| Formula | Symmetry | Method | Result |
|---|---|---|---|
| BaRhAgSn2 | I-4m2 | r²SCAN | plasma energy ħω_p 4.37 eV; root-mean-square Fermi velocity 5.12 ×10⁵ m/s; ρλ 13.9 ×10⁻¹⁶ Ω m²; min. plasma freq. 4.25 eV; maximum plasma energy ħω_p 4.43 eV; product of bulk resistivity and mean free path (ρ$_{0λ}$) along the optimal axis 12.6 ×10⁻¹⁶ Ω m² |
| Ca2Ni3CuSi4 | P-4m2 | r²SCAN | plasma energy ħω_p 5.07 eV; root-mean-square Fermi velocity 5.65 ×10⁵ m/s; ρλ 11.2 ×10⁻¹⁶ Ω m²; min. plasma freq. 3.65 eV; maximum plasma energy ħω_p 5.65 eV; product of bulk resistivity and mean free path (ρ$_{0λ}$) along the optimal axis 9.06 ×10⁻¹⁶ Ω m² |
| Nb$_3$Sc$_2$Si$_4$ | Pnma | r²SCAN | plasma energy ħω_p 1.95 eV; root-mean-square Fermi velocity 2.74 ×10⁵ m/s; ρλ 38.0 ×10⁻¹⁶ Ω m²; min. plasma freq. 1.55 eV; maximum plasma energy ħω_p 2.28 eV; product of bulk resistivity and mean free path (ρ$_{0λ}$) along the optimal axis 28.0 ×10⁻¹⁶ Ω m² |
| GaZn$_2$Ni$_3$ | P$\bar{3}$m1 | r²SCAN | plasma energy ħω_p 6.54 eV; root-mean-square Fermi velocity 5.93 ×10⁵ m/s; ρλ 7.17 ×10⁻¹⁶ Ω m²; min. plasma freq. 6.47 eV; maximum plasma energy ħω_p 6.57 eV; product of bulk resistivity and mean free path (ρ$_{0λ}$) along the optimal axis 7.01 ×10⁻¹⁶ Ω m² |
| ZnRh$_6$V | P4/mmm | r²SCAN | plasma energy ħω_p 4.91 eV; root-mean-square Fermi velocity 3.21 ×10⁵ m/s; ρλ 7.99 ×10⁻¹⁶ Ω m²; min. plasma freq. 4.43 eV; maximum plasma energy ħω_p 5.13 eV; product of bulk resistivity and mean free path (ρ$_{0λ}$) along the optimal axis 7.59 ×10⁻¹⁶ Ω m² |
| HfZr14Nb | Amm2 | r²SCAN | plasma energy ħω_p 3.69 eV; root-mean-square Fermi velocity 3.50 ×10⁵ m/s; ρλ 14.4 ×10⁻¹⁶ Ω m²; min. plasma freq. 3.46 eV; maximum plasma energy ħω_p 3.80 eV; product of bulk resistivity and mean free path (ρ$_{0λ}$) along the optimal axis 13.9 ×10⁻¹⁶ Ω m² |
| ZnCuMg | P$\bar{4}$m2 | r²SCAN | plasma energy ħω_p 5.55 eV; root-mean-square Fermi velocity 8.42 ×10⁵ m/s; ρλ 14.5 ×10⁻¹⁶ Ω m²; min. plasma freq. 5.36 eV; maximum plasma energy ħω_p 5.92 eV; product of bulk resistivity and mean free path (ρ$_{0λ}$) along the optimal axis 13.6 ×10⁻¹⁶ Ω m² |
| Ga$_2$Sc$_6$ON | Fm$\bar{3}$m | r²SCAN | plasma energy ħω_p 3.14 eV; root-mean-square Fermi velocity 3.35 ×10⁵ m/s; ρλ 17.6 ×10⁻¹⁶ Ω m² |
| PbCuTm | P6$_3$mc | r²SCAN | plasma energy ħω_p 2.18 eV; root-mean-square Fermi velocity 5.80 ×10⁵ m/s; ρλ 65.4 ×10⁻¹⁶ Ω m²; min. plasma freq. 1.47 eV; maximum plasma energy ħω_p 2.46 eV; product of bulk resistivity and mean free path (ρ$_{0λ}$) along the optimal axis 53.2 ×10⁻¹⁶ Ω m² |
| Sn$_3$IrBa | I4mm | r²SCAN | plasma energy ħω_p 3.51 eV; root-mean-square Fermi velocity 6.07 ×10⁵ m/s; ρλ 25.3 ×10⁻¹⁶ Ω m²; min. plasma freq. 3.19 eV; maximum plasma energy ħω_p 4.08 eV; product of bulk resistivity and mean free path (ρ$_{0λ}$) along the optimal axis 19.1 ×10⁻¹⁶ Ω m² |
| AuNb$_3$C$_2$ | P6$_3$/mmc | r²SCAN | plasma energy ħω_p 3.67 eV; root-mean-square Fermi velocity 4.18 ×10⁵ m/s; ρλ 16.0 ×10⁻¹⁶ Ω m²; min. plasma freq. 3.54 eV; maximum plasma energy ħω_p 3.73 eV; product of bulk resistivity and mean free path (ρ$_{0λ}$) along the optimal axis 15.3 ×10⁻¹⁶ Ω m² |
| AlGa$_3$ | Cmmm | r²SCAN | plasma energy ħω_p 11.81 eV; root-mean-square Fermi velocity 15.7 ×10⁵ m/s; ρλ 5.83 ×10⁻¹⁶ Ω m²; min. plasma freq. 11.49 eV; maximum plasma energy ħω_p 12.31 eV; product of bulk resistivity and mean free path (ρ$_{0λ}$) along the optimal axis 5.41 ×10⁻¹⁶ Ω m² |
| ScTiAl4 | F-43m | r²SCAN | plasma energy ħω_p 2.91 eV; root-mean-square Fermi velocity 3.62 ×10⁵ m/s; ρλ 24.0 ×10⁻¹⁶ Ω m²; spin polarisation of the current -80 % |
| La4Cd3Tl | R-3m | r²SCAN | plasma energy ħω_p 3.13 eV; root-mean-square Fermi velocity 3.45 ×10⁵ m/s; ρλ 20.5 ×10⁻¹⁶ Ω m²; min. plasma freq. 3.06 eV; maximum plasma energy ħω_p 3.26 eV; product of bulk resistivity and mean free path (ρ$_{0λ}$) along the optimal axis 18.7 ×10⁻¹⁶ Ω m² |
| Pt$_2$Ni | P$\bar{3}$m1 | r²SCAN | plasma energy ħω_p 6.75 eV; root-mean-square Fermi velocity 7.16 ×10⁵ m/s; ρλ 8.10 ×10⁻¹⁶ Ω m²; min. plasma freq. 2.88 eV; maximum plasma energy ħω_p 8.01 eV; product of bulk resistivity and mean free path (ρ$_{0λ}$) along the optimal axis 5.81 ×10⁻¹⁶ Ω m² |
| AlTa2Te4 | P21/c | r2SCAN+rVV10 | plasma energy ħω_p 1.78 eV; root-mean-square Fermi velocity 2.77 ×10⁵ m/s; ρλ 45.7 ×10⁻¹⁶ Ω m²; min. plasma freq. 0.52 eV; maximum plasma energy ħω_p 2.59 eV; product of bulk resistivity and mean free path (ρ$_{0λ}$) along the optimal axis 21.7 ×10⁻¹⁶ Ω m² |
| Sn$_4$AgCu$_3$Sr$_2$ | P$\bar{4}$m2 | r²SCAN | plasma energy ħω_p 5.43 eV; root-mean-square Fermi velocity 8.31 ×10⁵ m/s; ρλ 14.3 ×10⁻¹⁶ Ω m²; min. plasma freq. 4.71 eV; maximum plasma energy ħω_p 5.75 eV; product of bulk resistivity and mean free path (ρ$_{0λ}$) along the optimal axis 12.5 ×10⁻¹⁶ Ω m² |
| Y$_3$Sb$_2$S | Immm | r2SCAN+rVV10 | plasma energy ħω_p 3.74 eV; root-mean-square Fermi velocity 7.05 ×10⁵ m/s; ρλ 25.5 ×10⁻¹⁶ Ω m²; min. plasma freq. 3.58 eV; maximum plasma energy ħω_p 4.04 eV; product of bulk resistivity and mean free path (ρ$_{0λ}$) along the optimal axis 23.5 ×10⁻¹⁶ Ω m² |
| Ti4MoC4N | R-3m | r²SCAN | plasma energy ħω_p 4.16 eV; root-mean-square Fermi velocity 4.36 ×10⁵ m/s; ρλ 13.3 ×10⁻¹⁶ Ω m²; min. plasma freq. 3.71 eV; maximum plasma energy ħω_p 4.37 eV; product of bulk resistivity and mean free path (ρ$_{0λ}$) along the optimal axis 12.2 ×10⁻¹⁶ Ω m² |
| Co2CrGa | P4/mmm | r²SCAN | plasma energy ħω_p 3.62 eV; root-mean-square Fermi velocity 2.97 ×10⁵ m/s; ρλ 12.7 ×10⁻¹⁶ Ω m²; min. plasma freq. 3.59 eV; maximum plasma energy ħω_p 3.67 eV; product of bulk resistivity and mean free path (ρ$_{0λ}$) along the optimal axis 12.5 ×10⁻¹⁶ Ω m² |
| InIr$_2$Sr$_6$ | Immm | r²SCAN | plasma energy ħω_p 1.69 eV; root-mean-square Fermi velocity 3.27 ×10⁵ m/s; ρλ 63.6 ×10⁻¹⁶ Ω m²; min. plasma freq. 1.22 eV; maximum plasma energy ħω_p 2.10 eV; product of bulk resistivity and mean free path (ρ$_{0λ}$) along the optimal axis 54.6 ×10⁻¹⁶ Ω m² |
| FeZr$_2$Sb | P2$_1$/m | r²SCAN | plasma energy ħω_p 1.93 eV; root-mean-square Fermi velocity 2.08 ×10⁵ m/s; ρλ 30.4 ×10⁻¹⁶ Ω m²; min. plasma freq. 1.47 eV; maximum plasma energy ħω_p 2.30 eV; product of bulk resistivity and mean free path (ρ$_{0λ}$) along the optimal axis 21.5 ×10⁻¹⁶ Ω m² |
| WTi$_3$C$_4$ | I4/mmm | r²SCAN | plasma energy ħω_p 5.22 eV; root-mean-square Fermi velocity 6.21 ×10⁵ m/s; ρλ 11.6 ×10⁻¹⁶ Ω m²; min. plasma freq. 4.11 eV; maximum plasma energy ħω_p 5.69 eV; product of bulk resistivity and mean free path (ρ$_{0λ}$) along the optimal axis 9.92 ×10⁻¹⁶ Ω m² |
| Ga$_3$Ba$_2$Si$_2$ | C2/m | r²SCAN | plasma energy ħω_p 3.25 eV; root-mean-square Fermi velocity 4.89 ×10⁵ m/s; ρλ 24.0 ×10⁻¹⁶ Ω m²; min. plasma freq. 2.03 eV; maximum plasma energy ħω_p 3.77 eV; product of bulk resistivity and mean free path (ρ$_{0λ}$) along the optimal axis 18.0 ×10⁻¹⁶ Ω m² |
| Cu$_3$Pd$_2$Sc$_4$ | C2/m | r²SCAN | plasma energy ħω_p 3.77 eV; root-mean-square Fermi velocity 4.11 ×10⁵ m/s; ρλ 15.5 ×10⁻¹⁶ Ω m²; min. plasma freq. 3.58 eV; maximum plasma energy ħω_p 4.03 eV; product of bulk resistivity and mean free path (ρ$_{0λ}$) along the optimal axis 14.3 ×10⁻¹⁶ Ω m² |
| PdSc$_3$ | Immm | r²SCAN | plasma energy ħω_p 4.03 eV; root-mean-square Fermi velocity 3.44 ×10⁵ m/s; ρλ 11.2 ×10⁻¹⁶ Ω m²; min. plasma freq. 3.75 eV; maximum plasma energy ħω_p 4.51 eV; product of bulk resistivity and mean free path (ρ$_{0λ}$) along the optimal axis 10.1 ×10⁻¹⁶ Ω m² |
| MgHfZn2 | P4/mmm | r²SCAN | plasma energy ħω_p 5.26 eV; root-mean-square Fermi velocity 6.42 ×10⁵ m/s; ρλ 11.9 ×10⁻¹⁶ Ω m²; min. plasma freq. 5.24 eV; maximum plasma energy ħω_p 5.30 eV; product of bulk resistivity and mean free path (ρ$_{0λ}$) along the optimal axis 11.6 ×10⁻¹⁶ Ω m² |
| TcAcPO | P4/nmm | r²SCAN | plasma energy ħω_p 3.46 eV; root-mean-square Fermi velocity 4.20 ×10⁵ m/s; ρλ 17.9 ×10⁻¹⁶ Ω m²; min. plasma freq. 0.40 eV; maximum plasma energy ħω_p 4.23 eV; product of bulk resistivity and mean free path (ρ$_{0λ}$) along the optimal axis 12.0 ×10⁻¹⁶ Ω m² |
| GaCu$_2$Sc$_3$ | P4/mmm | r²SCAN | plasma energy ħω_p 4.20 eV; root-mean-square Fermi velocity 4.33 ×10⁵ m/s; ρλ 12.6 ×10⁻¹⁶ Ω m²; min. plasma freq. 3.55 eV; maximum plasma energy ħω_p 4.49 eV; product of bulk resistivity and mean free path (ρ$_{0λ}$) along the optimal axis 11.3 ×10⁻¹⁶ Ω m² |
| Ir$_5$BaSi$_3$ | Cmcm | r²SCAN | plasma energy ħω_p 2.50 eV; root-mean-square Fermi velocity 2.64 ×10⁵ m/s; ρλ 22.0 ×10⁻¹⁶ Ω m²; min. plasma freq. 1.67 eV; maximum plasma energy ħω_p 3.27 eV; product of bulk resistivity and mean free path (ρ$_{0λ}$) along the optimal axis 13.4 ×10⁻¹⁶ Ω m² |
| GaRuCoTi | F$\bar{4}$3m | r²SCAN | plasma energy ħω_p 0.93 eV; root-mean-square Fermi velocity 2.58 ×10⁵ m/s; ρλ 165 ×10⁻¹⁶ Ω m² |
| Pd5In2Ga | Pbam | r²SCAN | plasma energy ħω_p 3.91 eV; root-mean-square Fermi velocity 5.00 ×10⁵ m/s; ρλ 17.7 ×10⁻¹⁶ Ω m²; min. plasma freq. 3.69 eV; maximum plasma energy ħω_p 4.25 eV; product of bulk resistivity and mean free path (ρ$_{0λ}$) along the optimal axis 14.5 ×10⁻¹⁶ Ω m² |